Simulation summary

Within r2SCAN meta-GGA, the point defect In$_{Al}$ in tetragonal ScW$_2$Al$_4$ (I4/mmm, No. 139) (1-in-16 replacement) is found to have a substitution energy of 1.09 eV.
Within DFT (PBEsol), the point defect B$_{Si}$ in wurtzite-stannite copper zinc silicon selenide (1-in-4 replacement) is found to have a substitution energy of 0.99 eV.
Within r2SCAN meta-GGA, In substituting for Cd in Cu2CdO4 (I41/a) (1 in 4) is found to have a substitution energy of -1.61 eV.
The point defect Cd$_{Co}$ in fct CoPt (1-in-16 replacement) was studied in DFT (PBEsol), where its substitution energy equals 0.26 eV.
The point defect Pb$_{Ru}$ in tetragonal RuAl$_2$ (I4/mmm, No. 139) (1-in-16 replacement) was studied in DFT (PBEsol), where its substitution energy equals 5.06 eV.
Al substituting for Ge (site 3 of 3) in Ge3Si (Pmma) (1 in 24) was studied in DFT-LDA (remark: doubtful: it includes the strain energy of another functional's geometry), where its substitution energy equals 0.56 eV.
Within HSE06 hybrid DFT, Ge substituting for Al in HfZrInAl (P4mm) (1 in 8) (remark: doubtful: it includes the strain energy of another functional's geometry) is found to have a substitution energy of -0.26 eV.
Within DFT (PBEsol), the point defect Br$_{Te}$ (6-fold site) in monoclinic AgTeO$_3$ (P2$_1$/m, No. 11) (1-in-8 replacement) is found to have a substitution energy of 5.32 eV.
Within HSE06 hybrid DFT, the point defect Pb$_{Ca}$ in tetragonal CaCuBN (P4/nmm, No. 129) (1-in-8 replacement) is found to have a substitution energy of 4.23 eV.
Within SCAN, Ge substituting for Al in purple plague (AuAl2) (Fm-3m) (1 in 16) (remark: doubtful: it includes the strain energy of another functional's geometry) is found to have a substitution energy of 0.99 eV.
Within DFT (PBEsol), Ag_Cu in TbCu4In (F-43m, no. 216) (site fraction 1/16) is found to have a substitution energy of 0.21 eV.
Within r2SCAN meta-GGA, the point defect Ag$_{Pd}$ (site 1 of 5) in tetragonal MgVPd$_{14}$ (P4/mmm, No. 123) (1-in-28 replacement) is found to have a substitution energy of 0.02 eV.
Within PET-OMat-S (machine-learned potential), Mg_Na in Na2RuF6 (P-31m, no. 162) (site fraction 1/6) is found to have a substitution energy of -1.64 eV.
The point defect In$_{Ag}$ (next to 7 Ag and 6 Cu) in orthorhombic Ag$_5$Cu$_3$ (Pmm2, No. 25) (1-in-20 replacement) was studied in SG4 (remark: doubtful: it includes the strain energy of another functional's geometry), where its substitution energy equals -0.32 eV.
Within r2SCAN meta-GGA, Rh substituting for Ir in La3IrO7 (Cmcm) (1 in 4) is found to have a substitution energy of 0.18 eV.
Within DFT-LDA, the point defect As$_{Te}$ (next to 3 Sb) in monoclinic GeSb$_2$Se$_2$Te$_2$ (Cm, No. 8) (1-in-12 replacement) is found to have a substitution energy of 0.22 eV.